Calculations on the gas-phase protolysis AlH(CH3)2 + (CH3)3CNH2 → AlH((CH3)3CNH)(CH3) + CH4 with PW6B95-D3(BJ)//ωB97X-D3(BJ) yield a ΔH_rxn at 298 K of -102.5 kJ/mol.
With PBE0-D3(BJ)//ωB97X-D3(BJ), we obtain for the gas-phase reaction Ru(C2H5)Cp(CO)2 + Si(NH2)(OSiH3)3 → Ru(NH2)Cp(CO)2 + Si(OSiH3)3(CH2CH3) (second reactant: a molecular model of an amino group on oxide; surface modeled: silicon oxynitride) (remark: not checked against measurements) a ΔH_rxn at 298 K of 88.8 kJ/mol.
With ωB97M-V//ωB97X-D3(BJ), we obtain for gas-phase ligand exchange between WHCl4 and AlH3 to form WH2Cl3 and AlH2Cl (remark: not checked against measurements; a structure keeps a stray imaginary mode; strong spin-orbit coupling is left out) a ΔH_rxn at 298 K of -91.7 kJ/mol, a ΔG of reaction at 100 °C and 1 bar of -101.8 kJ/mol, a ΔG of reaction at 200 °C and 1 bar of -104.5 kJ/mol, a ΔG of reaction at 300 °C and 1 bar of -107.2 kJ/mol and a ΔG of reaction at 400 °C and 1 bar of -109.9 kJ/mol.
With PBE0-D3(BJ)//ωB97X-D3(BJ), we obtain for the vapor-phase conversion of RhH(CO)4 and NH2 into Rh(CO)4 and NH3 by an abstraction mechanism (remark: the same calculation in ωB97M-V missed its lab check on transition metals' reaction enthalpies) a ΔH_rxn at 298 K of -164.0 kJ/mol.